DFT results

GGA-PBEsol predicts that Ca3Pt7Si4 in C2/m (compare: mixture) has a PBEsol equilibrium volume of 16.60 Å³/atom and a PBEsol formation enthalpy ΔHf at 0 K of -0.965 eV per atom.
GGA-PBEsol predicts that Zr₄CuP in P4/mcc, #124 (compare: mixture) has a PBEsol equilibrium volume of 18.23 Å³/atom and a PBEsol formation enthalpy ΔHf at 0 K of -0.628 eV per atom.